DFT results

InKFr₂Br₆ [Fm3̄m, cubic] | r²SCAN+rVV10 | K 3p electron count per atom (filled states) 6.0 | occupied K 3p band centre relative to the VBM -11.75 eV | In 5s electron count per atom (filled states) 0.9 | occupied In 5s band centre relative to the VBM -5.60 eV | In 5p electron count per atom (filled states) 1.5 | Br 4p electron count per atom (filled states) 5.6
La2Ni4InSb3 [P-4m2] | r²SCAN | antimony 5p density of states at the Fermi energy per eV per antimony atom 0.28
RbTl3I4 [Cmmm] | r²SCAN+rVV10 shifted to the HSE06 gap | long-wavelength index of refraction 2.19 | high-frequency dielectric constant 4.78 | RI at 589 nm 2.33 | long-wavelength refractive-index anisotropy 0.004 | refractive-index anisotropy at 589 nm 0.006 | reciprocal dispersive power 11
C2H5ClCuO4 [P21/c] | r²SCAN+rVV10 | Bader partial charge averaged over Cu sites 1.19 e | Bader partial charge averaged over H sites 0.43 e | Bader partial charge averaged over C sites 1.09 e | Bader partial charge averaged over O sites -1.22 e | Bader partial charge averaged over Cl sites -0.63 e